DFT results

## dried amorphous SiO2, with strained, exposed Si and 1.4 free OH per nm², tricarbonyl(trimethylenemethane)ruthenium adsorbed on a full inhibitor layer of aniline (bound by aniline → C6H6N* + H*; 1.4 per nm²), less one molecule per cell,, 1.45 nm² cell
transition-state theory on ωB97M-V//r²SCAN+rVV10 results
remark: not checked against measurements; one patch of a glass that a learned potential made; the slab has a lower form; with estimated vibrations
Arrhenius activation energy of molecular desorption (250 °C): 0.60 eV
log10 of the rate constant of molecular desorption in s⁻¹ (150 °C): 10.4
log10 of the rate constant of molecular desorption in s⁻¹ (250 °C): 11.8
log10 of the rate constant of molecular desorption in s⁻¹ (350 °C): 12.7